Simulation summary

Compound	Space group	Case	Theory	Remark	Result
MnC2O6	R-3	sheet, 2 layers	r2SCAN+rVV10	-	energy of cleavage 0.30 J/m²
Mo3ZrS6Te2	Imm2, #44	-	r2SCAN+D3(BJ)	-	density of states within about 0.4 eV of the Fermi energy 0.409 states/eV per atom
TiMo5IrAg	Pmm2, #25	Pb replacing Ag, 1 in 4	PBEsol	-	substitution energy E_sub 0.28 eV
CaHf2Ir2	I4/mmm, #139	-	HSE06	-	density of states within about 0.4 eV of the Fermi energy 0.503 states/eV per atom
MgGeSbAs	I212121, #24	-	PET-OMat-S+D3(BJ) (machine-learned potential)	-	vt (polycrystal) 2.095 km/s; ΘD (elastic) 231.1 K
Hf2TiSnS8	P3m1, #156	neutral interstitial H atom, 36-atom cell, from the pure elements	rVV10	-	formation energy E_f 0.65 eV
Hf2NiSi2	C2/m	(010) surface, 7.7 Å film	HSE06	doubtful: it includes the strain energy of another functional's geometry	γ_surf 2.57 J/m²
Ho3CuSiS7	P63	neutral S vacancy (site 1 of 3), 24-atom cell, from the pure elements	PBEsol	-	formation energy E_f 2.62 eV
LaNiRuGe2	F222	-	SevenNet-0 (machine-learned potential)	-	cell volume per atom 18.5 Å3/atom
V2AuS4	Imm2, #44	(110) facet, 6.1 Å film	PBEsol	-	density of states within about 0.2 eV of the Fermi energy 0.433 states/eV per atom
Cr4Ga	I4/m, #87	vanadium replacing Cr, 12.5% V	r2SCAN	-	lattice parameter a 6.422 Å; c lattice constant 2.908 Å; average distance from the dopant site to its 14 nearest neighbors 2.669 Å; change in cell volume per atom 1.680 %
Cs4MgAsP	R3m, #160	-	PBEsol	-	vt (polycrystal) 1.233 km/s; ΘD (elastic) 115.2 K; directionally averaged hole effective mass (harmonic mean) 1.390 m0
Sr2Au3Ga4Bi	C222, #21	Cd replacing Au (5-fold site), 1 in 9	r2SCAN	-	lattice parameter a 6.431 Å; unit-cell edge length b 6.444 Å; c lattice constant 11.12 Å; average distance from the dopant site to its 5 nearest neighbors 2.724 Å; change in cell volume per atom 1.029 %
Np2Pd2In	P4/mbm	(100) surface, 3.8 Å film	r2SCAN	not the ground state	γ_surf 1.18 J/m²
HfTaC2	P4/nmm, #129	(101) facet, 9.0 Å film	HSE06	-	E_vac − EF 4.27 eV
GdAu2Si2	I4/mmm	-	HSE12s	-	density of states within about 0.2 eV of the Fermi energy 0.202 states/eV per atom; spin polarisation of the electronic states near the Fermi level -1.66 %; largest on-site spin moment 7.123 Bohr magnetons
Zr2InAl	I-4m2, #119	(100) facet, 10.4 Å film	PBEsol	-	density of states within about 0.2 eV of the Fermi energy 0.848 states/eV per atom
Ta2WMoS8	P3m1, #156	neutral W antisite on the Ta site (site 1 of 2), 48-atom cell	r2SCAN+SOC	-	density of states within about 0.4 eV of the Fermi energy 0.281 states/eV per atom
Ag2GaBSe4	I-4, #82	Al replacing Ga, 1 in 4	MACE-MPA-0 (machine-learned potential)	-	substitution energy E_sub -0.60 eV
Co8Al3B	P422	-	PBEsol	-	net magnetization 0.69 μ_B/atom
Pb2SnHgTe4	P2/m, #10	-	HSE06	-	density of states within about 0.4 eV of the Fermi energy 0.180 states/eV per atom
dilead trioxide	R-3, #148	(11-20) facet, 11.5 Å film	PBEsol	-	ionisation energy 5.93 eV
tantalum disilicide	P3212, #153	K replacing Ta, 1 in 9	HSE06	-	density of states within about 0.4 eV of the Fermi energy 0.227 states/eV per atom
WFePd6	P4/mmm, #123	Cu replacing Fe, 1 in 4	TM	doubtful: it includes the strain energy of another functional's geometry	substitution energy E_sub -0.66 eV